DFT results

SevenNet-0 (machine-learned potential) gives indium gallium aluminum oxide (InGa2AlO6) (Cm) (remark: doubtful: the cell and its end members may not have kept one structure) an energy of mixing from Ga3AlO6 and In3AlO6 in the Cm structure of -11.43 meV/atom.